crystal & system & method & remark & result \\
\hline
glassy Ga2O3 & O atom (bonded to 3 Ga; to 4 Ga without the defect; 3.66 Å from the defect) at an O vacancy (charge +2; the missing O was bonded to 2 Ga; nearest metals Ga at 2.4 Å, Ga at 2.7 Å, Ga at 3.0 Å, Ga at 3.3 Å and Ga at 3.5 Å) & LAK on r2SCAN geometries & such values missed their lab check; a learned potential made the glass & nuclear quadrupole coupling constant C_Q of ¹⁷O 4.86 MHz \\
InGaZnO4 (amorphous, low density, 5.24 g/cm³) & O atom (neighbours Zn at 1.92 Å (which has 3 O), Zn at 2.07 Å (5 O), In at 2.15 Å (5 O), In at 2.18 Å (4 O); 2.98 Å from the defect) at interstitial H (charge -1; as H on metal; nearest metals In at 1.7 Å, Ga at 3.1 Å, Ga at 3.5 Å, Zn at 3.7 Å and Ga at 3.7 Å) & LAK on r2SCAN geometries & such values missed their lab check; a learned potential made the glass; usually not the lowest form at this charge & nuclear quadrupole coupling constant C_Q of ¹⁷O -3.47 MHz; asymmetry parameter η of the electric field gradient tensor 0.13 \\
amorphous In-Ga-Zn oxide (In:Ga:Zn = 3:1:2) & O atom (bonded to 1 In and 2 Ga; 3.11 Å from the defect) at an O vacancy (charge +2; the missing O was bonded to 1 In, 1 Ga and 2 Zn; nearest metals Zn at 2.3 Å, In at 2.7 Å, Zn at 2.7 Å, Ga at 2.9 Å and Ga at 3.3 Å) & DFT (r2SCAN) & such values missed their lab check; a learned potential made the glass & nuclear quadrupole coupling constant C_Q of ¹⁷O 5.27 MHz; asymmetry parameter η of the electric field gradient tensor 0.65 \\
amorphous InGaZnO_x (In/Ga/Zn molar ratio 5/1/6) & O atom (bonded to 2 In and 2 Zn; 3.17 Å from the defect) at an O vacancy holding one H (charge +1; as H on metal; the missing O was bonded to 2 In and 2 Zn; nearest metals Zn at 2.2 Å, In at 2.2 Å, Zn at 2.6 Å, Zn at 2.6 Å and In at 2.7 Å) & HSE06 on r2SCAN geometries & such values missed their lab check; a learned potential made the glass & nuclear quadrupole coupling constant C_Q of ¹⁷O 3.35 MHz \\
amorphous InGaZnO_x (In/Ga/Zn molar ratio 1/3/2) & O atom (bonded to 2 Ga and 1 Zn; 3.15 Å from the defect) at an O vacancy holding one H (charge +1; as H on metal; the missing O was bonded to 3 Ga; nearest metals Ga at 1.7 Å, Ga at 2.0 Å, Ga at 2.2 Å, Ga at 3.5 Å and Ga at 3.5 Å) & LAK on r2SCAN geometries & such values missed their lab check; a learned potential made the glass & nuclear quadrupole coupling constant C_Q of ¹⁷O 5.10 MHz \\
amorphous InGaZnO_x (In/Ga/Zn molar ratio 2/1/2) & O atom (bonded to 2 In and 2 Zn at 1.94 to 2.25 Å), quenched, defect-free, sample ID 2 & LAK on r2SCAN geometries & such values missed their lab check; a learned potential made the glass & nuclear quadrupole coupling constant C_Q of ¹⁷O 1.85 MHz \\
amorphous InGaZnO_x (In/Ga/Zn molar ratio 1/4/1) & O atom (bonded to 2 Ga and 1 Zn; 2.64 Å from the defect) at an O vacancy (charge +2; the missing O was bonded to 3 Ga; nearest metals Ga at 2.0 Å, Ga at 2.1 Å, Ga at 2.2 Å, Ga at 2.9 Å and Ga at 3.5 Å) & HSE06 on r2SCAN geometries & such values missed their lab check; a learned potential made the glass; includes a lasting rearrangement of the glass & nuclear quadrupole coupling constant C_Q of ¹⁷O 5.63 MHz \\
In-Zn-O in the amorphous phase (In:Zn at. ratio 2:1) & O atom (neighbours Zn at 1.92 Å (which has 4 O), Zn at 1.97 Å (4 O), Zn at 2.03 Å (4 O), In at 2.22 Å (6 O); 2.7 Å from the defect) at an O vacancy holding two H (charge 0; as two H on metals; the missing O was bonded to 2 In and 2 Zn; nearest metals In at 2.1 Å, Zn at 2.2 Å, Zn at 2.3 Å, In at 2.3 Å and Zn at 3.3 Å) & DFT (r2SCAN) & such values missed their lab check; a learned potential made the glass & nuclear quadrupole coupling constant C_Q of ¹⁷O -2.76 MHz; asymmetry parameter η of the electric field gradient tensor 0.32 \\